Calculated properties

According to r2SCAN on HSE06 geometries, a titanium-for-hafnium substitution complexed with a magnesium-for-hafnium substitution in o-hafnium oxide (space group Pca2_1) (charge -1, spin 1/2, about C1 symmetry, nucleus: O with 3 Hf at 2.05 to 2.15 Å, 2.76 Å from the atom with the most spin) (remark: this charge is never the stable one; the electron may be partly the host's own; in a test radical the isotropic part was over 25% off the all-electron value) has an a_iso(¹⁷O) of -5.81 MHz and an electron–nuclear dipolar coupling constant T for ¹⁷O (A∥ = A_iso + 2T) of -4.66 MHz.